Calculated properties

Task: estimate the DFT (PBEsol) result for a cluster of 2 Ru atoms on a WSe2 monolayer (lowest form found, unreacted with the surface) (remark: the same calculation in r2SCAN+rVV10 missed its lab check; rests on an intact structure that is metastable against reacting with the surface; a cluster changed between flat and heaped in this method; the flat form isn't level).
Answer: per-atom dissociation energy of the supported cluster into isolated adatoms 0.29 eV, energy to remove one atom from the cluster as an isolated adatom 0.58 eV, formation energy per metal atom (reference: bulk metal) 4.41 eV and average binding energy per atom of the supported cluster, free-atom reference (positive = bound) 3.36 eV

Q: What does RPBE give for W4 cluster on Ir(111) (lowest form found, unreacted with the surface) (remark: the same calculation in r2SCAN+rVV10 missed its lab check)?
A: The per-atom dissociation energy of the supported cluster into isolated adatoms is 0.19 eV, the energy to remove one atom from the cluster as an isolated adatom is 0.12 eV, the formation energy per metal atom (reference: bulk metal) is 1.34 eV, the average binding energy per atom of the supported cluster, free-atom reference (positive = bound) is 6.32 eV and the fragmentation energy, N → 2 + 2 atoms, both fragments adsorbed is 1.38 eV.

Q: What does r2SCAN+rVV10 give for Ag4 supported on H-capped Si(111), with a single H atom per top-layer Si atom (lowest form found, unreacted with the surface) (remark: this method missed its lab check; rests on an intact structure that is metastable against reacting with the surface)?
A: The per-atom dissociation energy of the supported cluster into isolated adatoms is 0.96 eV, the energy to remove one atom from the cluster as an isolated adatom is 1.39 eV, the formation energy per metal atom (reference: bulk metal) is 1.58 eV, the average binding energy per atom of the supported cluster, free-atom reference (positive = bound) is 1.59 eV and the fragmentation energy, N → 2 + 2 atoms, both fragments adsorbed is 1.27 eV.

Task: estimate the DFT (PBEsol) result for a 6-atom Ru cluster on Cu(111) (lowest form found, unreacted with the surface) (remark: the same calculation in r2SCAN+rVV10 missed its lab check).
Answer: per-atom dissociation energy of the supported cluster into isolated adatoms 2.00 eV, energy to remove one atom from the cluster as an isolated adatom 2.93 eV, formation energy per metal atom (reference: bulk metal) 1.90 eV, average binding energy per atom of the supported cluster, free-atom reference (positive = bound) 5.86 eV, fragmentation energy, N → 4 + 2 atoms, both fragments adsorbed 2.53 eV and fragmentation energy, N → 3 + 3 atoms, both fragments adsorbed 3.30 eV

Q: What does HSE06+D3(BJ)//r2SCAN+rVV10 give for W_4/SiO2(101) (α-cristobalite, 4.9 Si-CH3 nm⁻²) (lowest form found, unreacted with the surface) (remark: the same calculation in r2SCAN+rVV10 missed its lab check; rests on an intact structure that is metastable against reacting with the surface)?
A: The per-atom dissociation energy of the supported cluster into isolated adatoms is 3.02 eV.

Q: What does RPBE give for Ta_2 cluster on uncovered β-Mo2N(001) (lowest form found, unreacted with the surface) (remark: the same calculation in r2SCAN+rVV10 missed its lab check; rests on an intact structure that is metastable against reacting with the surface)?
A: The per-atom dissociation energy of the supported cluster into isolated adatoms is 0.28 eV, the energy to remove one atom from the cluster as an isolated adatom is 0.56 eV, the formation energy per metal atom (reference: bulk metal) is 1.80 eV and the average binding energy per atom of the supported cluster, free-atom reference (positive = bound) is 5.68 eV.

Q: What does rev-vdW-DF2 give for a 3-atom Ru cluster on bare bixbyite In2O3(111) (lowest form found, including any reaction with the surface) (remark: the same calculation in r2SCAN+rVV10 missed its lab check; it reacts with the surface, and a lower structure may well be missing)?
A: The per-atom dissociation energy of the supported cluster into isolated adatoms is 0.93 eV, the formation energy per metal atom (reference: bulk metal) is 1.90 eV and the average binding energy per atom of the supported cluster, free-atom reference (positive = bound) is 5.26 eV.

Task: estimate the r2SCAN+rVV10 result for Ni_6 supported on hydroxylated α-Al2O3 (0001) with 15.3 bridging OH/nm² (lowest form found, unreacted with the surface) (remark: this method missed its lab check; the flat form isn't level).
Answer: per-atom dissociation energy of the supported cluster into isolated adatoms 1.59 eV, formation energy per metal atom (reference: bulk metal) 2.05 eV, average binding energy per atom of the supported cluster, free-atom reference (positive = bound) 2.80 eV, fragmentation energy, N → 4 + 2 atoms, both fragments adsorbed 2.48 eV and fragmentation energy, N → 3 + 3 atoms, both fragments adsorbed 3.52 eV

Q: What does DFT (PBEsol) give for Rh2 cluster on Ag(111) (lowest form found, unreacted with the surface) (remark: the same calculation in r2SCAN+rVV10 missed its lab check)?
A: The per-atom dissociation energy of the supported cluster into isolated adatoms is 0.72 eV, the energy to remove one atom from the cluster as an isolated adatom is 1.43 eV, the formation energy per metal atom (reference: bulk metal) is 2.56 eV and the average binding energy per atom of the supported cluster, free-atom reference (positive = bound) is 4.12 eV.

Task: estimate the r2SCAN+rVV10 result for a 3-atom Mo cluster on Co(0001) (lowest form found, unreacted with the surface) (remark: this method missed its lab check).
Answer: per-atom dissociation energy of the supported cluster into isolated adatoms 0.94 eV, energy to remove one atom from the cluster as an isolated adatom 1.47 eV, formation energy per metal atom (reference: bulk metal) 1.66 eV and average binding energy per atom of the supported cluster, free-atom reference (positive = bound) 4.33 eV

Task: estimate the r2SCAN+rVV10 result for a supported Pd_3 cluster on bare WC(0001), W-terminated (lowest form found, unreacted with the surface) (remark: this method missed its lab check).
Answer: per-atom dissociation energy of the supported cluster into isolated adatoms 0.09 eV, energy to remove one atom from the cluster as an isolated adatom 0.20 eV and average binding energy per atom of the supported cluster, free-atom reference (positive = bound) 4.96 eV

Task: estimate the rev-vdW-DF2 result for a cluster of 5 W atoms on a MoTe2 monolayer (lowest form found, unreacted with the surface) (remark: the same calculation in r2SCAN+rVV10 missed its lab check; an atom lies within the surface; includes the cost of raising sunken adatoms to the surface; rests on an intact structure that is metastable against reacting with the surface).
Answer: per-atom dissociation energy of the supported cluster into isolated adatoms -0.02 eV and energy to remove one atom from the cluster as an isolated adatom 1.10 eV

Q: What does r2SCAN+rVV10 give for a 2-atom Ta cluster on Ti(0001) (lowest form found, unreacted with the surface) (remark: this method missed its lab check; the slab's magnetism may be an artefact)?
A: The per-atom dissociation energy of the supported cluster into isolated adatoms is 0.43 eV, the energy to remove one atom from the cluster as an isolated adatom is 0.86 eV, the formation energy per metal atom (reference: bulk metal) is 1.93 eV and the average binding energy per atom of the supported cluster, free-atom reference (positive = bound) is 6.38 eV.

Q: What does r2SCAN+rVV10 give for W_2 on TiN(111) whose next N layer is fully replaced by O (lowest form found, unreacted with the surface) (remark: this method missed its lab check; rests on an intact structure that is metastable against reacting with the surface; an idealized termination)?
A: The per-atom dissociation energy of the supported cluster into isolated adatoms is 0.19 eV, the energy to remove one atom from the cluster as an isolated adatom is 0.38 eV, the formation energy per metal atom (reference: bulk metal) is 4.29 eV and the average binding energy per atom of the supported cluster, free-atom reference (positive = bound) is 4.06 eV.

Task: estimate the DFT (PBEsol) result for Sb_5 cluster on the clean m-HfO2(-111) surface (lowest form found, unreacted with the surface) (remark: the same calculation in r2SCAN+rVV10 missed its lab check).
Answer: per-atom dissociation energy of the supported cluster into isolated adatoms 1.39 eV, energy to remove one atom from the cluster as an isolated adatom 0.96 eV, average binding energy per atom of the supported cluster, free-atom reference (positive = bound) 2.66 eV and fragmentation energy, N → 3 + 2 atoms, both fragments adsorbed 0.85 eV

Q: What does DFT (PBEsol) give for the Ru_2 cluster on a 1T-SnS2 monolayer (lowest form found, unreacted with the surface) (remark: the same calculation in r2SCAN+rVV10 missed its lab check; a much lower form may have been missed; rests on an intact structure that is metastable against reacting with the surface; a cluster fell apart in this method; its magnetic state differs between methods)?
A: The per-atom dissociation energy of the supported cluster into isolated adatoms is -1.20 eV, the energy to remove one atom from the cluster as an isolated adatom is -2.40 eV, the formation energy per metal atom (reference: bulk metal) is 2.81 eV and the average binding energy per atom of the supported cluster, free-atom reference (positive = bound) is 4.96 eV.

Q: What does DFT (PBEsol) give for Ag_6/c-TaN(100) (clean surface, distorted cubic substrate) (lowest form found, unreacted with the surface) (remark: the same calculation in r2SCAN+rVV10 missed its lab check; a soft, vacancy-free slab, unlike the real crystal)?
A: The per-atom dissociation energy of the supported cluster into isolated adatoms is 0.54 eV, the formation energy per metal atom (reference: bulk metal) is 0.61 eV, the average binding energy per atom of the supported cluster, free-atom reference (positive = bound) is 2.48 eV, the fragmentation energy, N → 4 + 2 atoms, both fragments adsorbed is 1.14 eV and the fragmentation energy, N → 3 + 3 atoms, both fragments adsorbed is 1.36 eV.

Q: What does RPBE give for Pd_6 on clean tetragonal W2N(001) (β-Mo2N structure) (lowest form found, unreacted with the surface) (remark: the same calculation in r2SCAN+rVV10 missed its lab check; the surface is metastable, as it has a lower form; the flat form isn't level)?
A: The per-atom dissociation energy of the supported cluster into isolated adatoms is -0.25 eV, the energy to remove one atom from the cluster as an isolated adatom is -1.04 eV and the average binding energy per atom of the supported cluster, free-atom reference (positive = bound) is 3.45 eV.

Q: What does r2SCAN+rVV10 give for Co_2/Gr (lowest form found, unreacted with the surface) (remark: this method missed its lab check)?
A: The per-atom dissociation energy of the supported cluster into isolated adatoms is 0.93 eV, the energy to remove one atom from the cluster as an isolated adatom is 1.87 eV and the average binding energy per atom of the supported cluster, free-atom reference (positive = bound) is 1.74 eV.

Task: estimate the DFT (PBEsol) result for Bi3 cluster on W(110) (lowest form found, unreacted with the surface) (remark: the same calculation in r2SCAN+rVV10 missed its lab check).
Answer: per-atom dissociation energy of the supported cluster into isolated adatoms -0.07 eV, energy to remove one atom from the cluster as an isolated adatom -0.12 eV and average binding energy per atom of the supported cluster, free-atom reference (positive = bound) 4.57 eV

Task: estimate the RPBE result for Bi5 cluster on Ta(110) (lowest form found, unreacted with the surface) (remark: the same calculation in r2SCAN+rVV10 missed its lab check; a larger cell may hold a lower, longer shape).
Answer: per-atom dissociation energy of the supported cluster into isolated adatoms 0.01 eV, energy to remove one atom from the cluster as an isolated adatom -0.08 eV, average binding energy per atom of the supported cluster, free-atom reference (positive = bound) 3.62 eV and fragmentation energy, N → 3 + 2 atoms, both fragments adsorbed -0.08 eV

Task: estimate the DFT (PBEsol) result for Au2 cluster on Rh(111) (lowest form found, unreacted with the surface) (remark: the same calculation in r2SCAN+rVV10 missed its lab check).
Answer: per-atom dissociation energy of the supported cluster into isolated adatoms 0.10 eV, energy to remove one atom from the cluster as an isolated adatom 0.21 eV, formation energy per metal atom (reference: bulk metal) 0.25 eV and average binding energy per atom of the supported cluster, free-atom reference (positive = bound) 3.48 eV

Task: estimate the RPBE result for a 5-atom Rh cluster on bare RuAl(110) (lowest form found, unreacted with the surface) (remark: the same calculation in r2SCAN+rVV10 missed its lab check; a larger cell may hold a lower, longer shape).
Answer: per-atom dissociation energy of the supported cluster into isolated adatoms 0.31 eV, energy to remove one atom from the cluster as an isolated adatom 0.60 eV, formation energy per metal atom (reference: bulk metal) 0.35 eV, average binding energy per atom of the supported cluster, free-atom reference (positive = bound) 4.64 eV and fragmentation energy, N → 3 + 2 atoms, both fragments adsorbed 0.41 eV

Task: estimate the DFT (PBEsol) result for a cluster of 3 Mn atoms on a WS2 monolayer (lowest form found, unreacted with the surface) (remark: the same calculation in r2SCAN+rVV10 missed its lab check; its magnetic state differs between methods).
Answer: per-atom dissociation energy of the supported cluster into isolated adatoms 1.00 eV and average binding energy per atom of the supported cluster, free-atom reference (positive = bound) 2.02 eV

Q: What does DFT (PBEsol) give for Ni_6 cluster on the clean MgO(100) surface (lowest form found, unreacted with the surface) (remark: the same calculation in r2SCAN+rVV10 missed its lab check)?
A: The per-atom dissociation energy of the supported cluster into isolated adatoms is 1.51 eV, the energy to remove one atom from the cluster as an isolated adatom is 1.76 eV, the formation energy per metal atom (reference: bulk metal) is 1.85 eV, the average binding energy per atom of the supported cluster, free-atom reference (positive = bound) is 3.61 eV, the fragmentation energy, N → 4 + 2 atoms, both fragments adsorbed is 3.12 eV and the fragmentation energy, N → 3 + 3 atoms, both fragments adsorbed is 2.91 eV.

Q: What does DFT (PBEsol) give for Bi_6/h-BN monolayer (lowest form found, unreacted with the surface) (remark: the same calculation in r2SCAN+rVV10 missed its lab check)?
A: The per-atom dissociation energy of the supported cluster into isolated adatoms is 2.35 eV, the energy to remove one atom from the cluster as an isolated adatom is 2.92 eV, the average binding energy per atom of the supported cluster, free-atom reference (positive = bound) is 2.40 eV, the fragmentation energy, N → 4 + 2 atoms, both fragments adsorbed is 1.47 eV and the fragmentation energy, N → 3 + 3 atoms, both fragments adsorbed is 3.00 eV.

Q: What does rev-vdW-DF2 give for a 3-atom Ag cluster on bare InP(110) (lowest form found, unreacted with the surface) (remark: the same calculation in r2SCAN+rVV10 missed its lab check)?
A: The per-atom dissociation energy of the supported cluster into isolated adatoms is 0.40 eV, the energy to remove one atom from the cluster as an isolated adatom is 0.23 eV, the formation energy per metal atom (reference: bulk metal) is 0.67 eV and the average binding energy per atom of the supported cluster, free-atom reference (positive = bound) is 2.10 eV.

Q: What does r2SCAN+rVV10 give for a 3-atom Ta cluster on bare AlN(10-10) (lowest form found, unreacted with the surface) (remark: this method missed its lab check; the flat form isn't level)?
A: The per-atom dissociation energy of the supported cluster into isolated adatoms is 1.25 eV, the formation energy per metal atom (reference: bulk metal) is 2.41 eV and the average binding energy per atom of the supported cluster, free-atom reference (positive = bound) is 5.89 eV.

Task: estimate the RPBE result for Ir4 cluster on Ru(0001) (lowest form found, unreacted with the surface) (remark: the same calculation in r2SCAN+rVV10 missed its lab check; a larger cell may hold a lower, longer shape).
Answer: per-atom dissociation energy of the supported cluster into isolated adatoms 0.35 eV, energy to remove one atom from the cluster as an isolated adatom 0.51 eV, formation energy per metal atom (reference: bulk metal) 0.75 eV, average binding energy per atom of the supported cluster, free-atom reference (positive = bound) 5.77 eV and fragmentation energy, N → 2 + 2 atoms, both fragments adsorbed 0.77 eV

Task: estimate the rev-vdW-DF2 result for Ag_5 cluster on uncovered β-Si3N4(0001) (lowest form found, unreacted with the surface) (remark: the same calculation in r2SCAN+rVV10 missed its lab check; the surface is metastable, as it has a lower form; the flat form isn't level).
Answer: per-atom dissociation energy of the supported cluster into isolated adatoms 0.35 eV, energy to remove one atom from the cluster as an isolated adatom 0.49 eV, formation energy per metal atom (reference: bulk metal) 0.36 eV, average binding energy per atom of the supported cluster, free-atom reference (positive = bound) 2.41 eV and fragmentation energy, N → 3 + 2 atoms, both fragments adsorbed 0.45 eV

Task: estimate the r2SCAN+rVV10 result for a cluster of 4 Ti atoms on a MoS2 monolayer (lowest form found, unreacted with the surface) (remark: this method missed its lab check; rests on an intact structure that is metastable against reacting with the surface).
Answer: per-atom dissociation energy of the supported cluster into isolated adatoms 1.04 eV, energy to remove one atom from the cluster as an isolated adatom 0.83 eV, formation energy per metal atom (reference: bulk metal) 1.42 eV, average binding energy per atom of the supported cluster, free-atom reference (positive = bound) 3.46 eV and fragmentation energy, N → 2 + 2 atoms, both fragments adsorbed 2.31 eV

Task: estimate the r2SCAN+rVV10 result for Ag2 cluster on Al(111) (lowest form found, unreacted with the surface) (remark: this method missed its lab check).
Answer: per-atom dissociation energy of the supported cluster into isolated adatoms 0.16 eV, energy to remove one atom from the cluster as an isolated adatom 0.32 eV, formation energy per metal atom (reference: bulk metal) 0.62 eV and average binding energy per atom of the supported cluster, free-atom reference (positive = bound) 2.55 eV